{"formula": "Ni3Si", "sg": "Pm-3m", "case": "Be migration by the vacancy mechanism, on Ni's site, paired with a vacancy of Ni", "xc": "PBEsol on r2SCAN geometries", "remark": "not checked against measurements", "impurity–vacancy binding energy (positive if attractive) [eV]": 0.03}
{"formula": "an O vacancy with added 2 F near the interface of Al2O3 on 4H-SiC(0001)", "case": "0.8 Å into the amorphous Al2O3 from interface 1, the Si face, (0001), of 4H-SiC against Al2O3", "xc": "r2SCAN", "remark": "one site in one model; shallow levels aren't counted; includes a wider rearrangement of the stack", "charge state of lowest formation energy for E_F from E_v to E_c of 4H-SiC [e]": 0.00}
{"formula": "Ge", "case": "substitutional Mn impurity (MnGe), at the measured lattice, charge -1, spin 2, about Cs symmetry, nucleus: Ge with 4 Ge at 2.43 to 2.46 Å, 4.02 Å from the atom with the most spin, mean of 2 alike", "xc": "HSE06", "remark": "the isotropic part lacks core polarization", "smallest-magnitude principal value of the ⁷³Ge hyperfine tensor [MHz]": -3.03, "intermediate-magnitude principal value of the ⁷³Ge hyperfine tensor [MHz]": -3.10, "⁷³Ge principal hyperfine coupling constant (largest in magnitude) [MHz]": -3.43}
{"formula": "PdSi", "sg": "Pnma, orthorhombic", "case": "self-supporting film (orientation (010), thickness 0.52 nm), conduction along [100] at 300 K, 3 atomic planes thick", "xc": "r2SCAN", "remark": "not checked against measurements", "ballistic Landauer conductance per width [G₀/nm]": 2.57, "ballistic conductance per unit area [×10¹⁵ S/m²]": 0.385, "conductance per unit cross section relative to bulk in the ballistic limit": 0.636, "bulk-normalized conductivity (CRTA, same τ as bulk)": 0.297}